First-principles data

formula	system	functional	remark	result
bare TiN(100)	reaction [C5H7O2]* + Ru(cymene)(chd) → [C5H7O2]Ru(cymene)* + chd (Ru(cymene)(chd) = (1,3-cyclohexadiene)(p-cymene)ruthenium) at a full inhibitor layer of acetylacetone (enol) (bound by Hacac → C5H7O2* + ½ H2; 3.4 per nm²), less one molecule per cell,, 1.78 nm² cell, gas at 10 Pa	transition-state theory on optB88-vdW//r²SCAN+rVV10	not checked against measurements; a higher saddle may lie on the way; from a constrained structure, not a true saddle; with estimated vibrations	log10 of the reaction probability per collision (250 °C) -25.7
clean (110) surface of molybdenum	reaction MoCl5 → MoCl4* + Cl* at a full inhibitor layer of iodoethane (bound by EtI → C2H5* + I*; 2.6 per nm²), less one molecule per cell,, 1.54 nm² cell, gas at 10 Pa	transition-state theory on rev-vdW-DF2//r²SCAN+rVV10	not checked against measurements; an upper limit; the inhibitors move aside, over an unknown barrier; with estimated vibrations	log10 of the reaction probability per collision (400 °C) 0.0